Computed values

formula & system & functional & remark & result \\
\hline
reaction Ti(N(CH3)2)2Cl2* → Ti(CH3NCH2)(N(CH3)2)Cl2* + H* on Al-terminated Al3Ti(110) precovered with 5.0 C2H5 per nm² & periodic surface cell of 1.4 square nanometres & harmonic transition-state theory on optB88-vdW//rev-vdW-DF2 & the same calculation in rev-vdW-DF2 missed its lab check on clean surfaces' barriers; the barrier may be too high, as the path starts above the reactants' lowest state; the program warned about an electronic state; the layer rearranges into a higher form than its reference, and a lower one may exist; may be too fast, as any rise to the separated fragments isn't counted & lg(k_fwd/s⁻¹) at 200 °C -8.0; lg(k_fwd/s⁻¹) at 300 °C -4.2; lg(k_fwd/s⁻¹) at 400 °C -1.5; log10 of the reactive sticking coefficient at 300 °C, neglecting site blocking by the layer -16.1 \\
HI(ads) → H(ads) + I(ads) on Al/Ni-terminated NiAl(110) with a preadsorbed I coverage of 7.5 nm⁻² & periodic surface cell of 0.94 square nanometres & harmonic transition-state theory on optB88-vdW//rev-vdW-DF2 & the same calculation in rev-vdW-DF2 missed its lab check on clean surfaces' barriers; the barrier may be too high, as the path starts above the reactants' lowest state; the layer rearranges into a higher form than its reference, and a lower one may exist & lg(k_fwd/s⁻¹) at 200 °C 6.8; lg(k_fwd/s⁻¹) at 300 °C 7.8; lg(k_fwd/s⁻¹) at 400 °C 8.6; log10 of the reactive sticking coefficient at 300 °C, neglecting site blocking by the layer -4.0 \\
C–H bond cleavage of C5H6* to C5H5* and H* over Al-terminated Ni₂Al₃(101̄1) & - & harmonic transition-state theory on RPBE//rev-vdW-DF2 & - & lg(k_fwd/s⁻¹) at 200 °C 7.1; lg(k_fwd/s⁻¹) at 300 °C 8.2; lg(k_fwd/s⁻¹) at 400 °C 9.0; log10 of the backward rate constant in site⁻¹ s⁻¹ at 300 °C and unit coverages 5.9; log10 of the probability of reaction per surface impingement from the gas at 300 °C -1.2 \\
Ir(111) surface step CH₃CH₂OH(a) → CH₃CHOH(a) + H(a) (1.9 MeCp/nm² preadsorbed) & periodic surface cell of 1.61 square nanometres & harmonic transition-state theory on optB88-vdW//rev-vdW-DF2 & the same calculation in rev-vdW-DF2 missed its lab check on clean surfaces' barriers & lg(k_fwd/s⁻¹) at 200 °C 6.3; lg(k_fwd/s⁻¹) at 300 °C 7.4; lg(k_fwd/s⁻¹) at 400 °C 8.2; log10 of the backward rate constant in site⁻¹ s⁻¹ at 300 °C and unit coverages 6.3 \\
bond-breaking step NH₃* → NH₂* + hydrogen adatom on molybdenum (110) with a preadsorbed PF₃ density of 3.6 nm⁻² & periodic surface cell of 1.12 square nanometres & harmonic transition-state theory on rev-vdW-DF2 & this method missed its lab check on clean surfaces' barriers & lg(k_fwd/s⁻¹) at 200 °C 5.2; lg(k_fwd/s⁻¹) at 300 °C 6.5; lg(k_fwd/s⁻¹) at 400 °C 7.4; log10 of the backward rate constant in site⁻¹ s⁻¹ at 300 °C and unit coverages 0.3 \\
reaction Al(CH3)3* → Al(CH3)2* + CH3* on Al-terminated θ-CuAl2(001) precovered with 1.1 iPr-amd per nm² & 1.83 nm² cell, iPr-amd: N,N'-diisopropylacetamidinate & harmonic transition-state theory on optB88-vdW//rev-vdW-DF2 & the same calculation in rev-vdW-DF2 missed its lab check on clean surfaces' barriers & lg(k_fwd/s⁻¹) at 200 °C 8.0; lg(k_fwd/s⁻¹) at 300 °C 8.7; lg(k_fwd/s⁻¹) at 400 °C 9.2; log10 of the backward rate constant in site⁻¹ s⁻¹ at 300 °C and unit coverages 6.8; log10 of the reactive sticking coefficient at 300 °C, neglecting site blocking by the layer -0.4 \\
the reaction Rh(acac)(cod)* + O* → Rh(cod)* + CH3C(O)2CHC(CH3)O* on Rh(111) precovered with 5.1 O per nm² & 1.57 nm² cell, acac: acetylacetonate, cod: 1,5-cyclooctadiene & harmonic transition-state theory on optB88-vdW//rev-vdW-DF2 & the same calculation in rev-vdW-DF2 missed its lab check on clean surfaces' barriers; the barrier may be far too high, as the path may not begin at the reactant's lowest pose; the barrier may be too low, as DFT didn't follow the whole path; DFT didn't follow the whole path; may be too fast, as any rise to the separated fragments isn't counted & log10 of the forward reaction rate per site in s⁻¹ at unit coverages and 200 °C -3.5; log10 of the forward reaction rate per site in s⁻¹ at unit coverages and 300 °C -0.7; log10 of the forward reaction rate per site in s⁻¹ at unit coverages and 400 °C 1.4 \\
reaction CoCp(CO)2* → Co(cyclo[CCHCHCHCH])(CO)2* + H* on Co/Si-terminated CoSi(100) precovered with 6.4 Cl per nm² & periodic surface cell of 1.56 square nanometres & harmonic transition-state theory on r2SCAN+rVV10//rev-vdW-DF2 & the same calculation in rev-vdW-DF2 missed its lab check on clean surfaces' barriers; the surface itself rearranges; the energy of spin polarization is rev-vdW-DF2's; the layer rearranges into a higher form than its reference, and a lower one may exist; the slab's lower magnetic state isn't used; may be too fast, as any rise to the separated fragments isn't counted & lg(k_fwd/s⁻¹) at 200 °C 6.0; lg(k_fwd/s⁻¹) at 300 °C 7.2; lg(k_fwd/s⁻¹) at 400 °C 8.0 \\